First-principles data

According to MACE-MPA-0 (machine-learned potential), tetragonal Cu<sub>4</sub>BN<sub>2</sub>Cl (P4/mmm) has a second-order elastic constant C<sub>44</sub> of 6.79 GPa.